SrTiO3 in the amorphous state, reaction Sr-O + H2 → Sr-H + H-O of one molecule with one Sr-O bond, at one 2.47 Å bond picked for a low product, with the attacked Sr bonded to 8 O, and the leaving O to 1 Ti and 2 Sr at angles of 102° and 117° to the bond, with the molecule beside it, before it reacts by r2SCAN+rVV10 (remark: a learned potential made the glass; other bonds change too) → Bader effective charge of the Sr being attacked 1.63 e, Bader charge on the leaving O atom -1.20 e, AIM charge on the attacking hydrogen atom from the reactant molecule 0.02 e, Bader charge on the transferred H atom -0.06 e